| Compound | Space group | Case | Functional | Remark | Result | expt. |
|---|---|---|---|---|---|---|
| AlMn | Pm-3m, No. 221 | - | DFT (PBEsol) | - | density of states at the Fermi level 1.075 states/eV per atom; mean Fermi velocity 2.651 10⁵ m/s; spin polarisation near the Fermi level -85.19 %; largest spin moment on one atom 1.849 μB | AlMn (τ, P4/mmm): ordered moment = 1.94 μB (for Mn) |
| Rh | Fm-3m | - | DFT (PBEsol) | - | density of states at the Fermi level 1.226 states/eV per atom; mean Fermi velocity 6.357 10⁵ m/s | - |
| AlCu₂Fe₂In | P-6m2, No. 187 | 10 GPa | DFT (PBE) | - | density of states at the Fermi level 0.985 states/eV per atom; spin polarisation near the Fermi level -64.36 %; largest spin moment on one atom 2.204 μB | - |
| fcc palladium | - | - | DFT (LDA) | - | density of states at the Fermi level 2.428 states/eV per atom; mean Fermi velocity 2.689 10⁵ m/s | - |
| face-centered cubic copper | - | - | DFT (r2SCAN) | - | density of states at the Fermi level 0.286 states/eV per atom; mean Fermi velocity 11.43 10⁵ m/s; shear modulus (Hill average) 57.71 GPa; Young's modulus (Hill average) 154.9 GPa; elastic constant C11 202.2 GPa; elastic constant C12 144.9 GPa | shear modulus = 48 GPa (bulk), Young's modulus = 117 GPa (hard temper), C11 = 168.3 GPa (fcc), C12 = 122.1 GPa (fcc) |
| In₉Pb | C2, No. 5 | lattice parameters set to PbSn₉ values | DFT (r2SCAN) | doubtful | density of states at the Fermi level 0.479 states/eV per atom | - |
| Heusler InMgNi₂ | Fm-3m, No. 225 | - | DFT (PBE) | - | density of states at the Fermi level 0.597 states/eV per atom; mean Fermi velocity 5.911 10⁵ m/s | - |
| CrN₄Nb₃ | Imm2, No. 44 | 6 GPa | DFT (r2SCAN) | - | density of states at the Fermi level 0.339 states/eV per atom | - |
| HfMo₃N₄ | P4/mmm, No. 123 | - | PW91 | - | density of states at the Fermi level 0.670 states/eV per atom | - |
| SnGe | P63/mmc | - | PBEsol+D3(BJ) | - | density of states at the Fermi level 0.526 states/eV per atom | - |
| AuCoSn₂ | Imm2, No. 44 | - | DFT (LDA) | - | density of states at the Fermi level 0.524 states/eV per atom | - |
| AuLaSn | P6₃mc, No. 186 | - | DFT (PBEsol) | - | density of states at the Fermi level 0.122 states/eV per atom | - |
| cubic perovskite NbO₃Sr | Pm-3m, No. 221 | +2.4% equibiaxial strain in (001) | DFT (PBEsol) | doubtful: the k-mesh, or the interpolation on it, may be too coarse | density of states at the Fermi level 0.250 states/eV per atom | - |
| rocksalt titanium nitride | - | - | DFT (r2SCAN) | - | density of states at the Fermi level 0.415 states/eV per atom; mean Fermi velocity 7.276 10⁵ m/s | - |
| PNbSe4 | Cmmm | - | DFT (PBEsol) | - | density of states at the Fermi level 0.393 states/eV per atom | - |
| Au₅Rb | P6/mmm, No. 191 | lattice parameters set to KAu₅ values | DFT (PBEsol) | - | density of states at the Fermi level 0.231 states/eV per atom | - |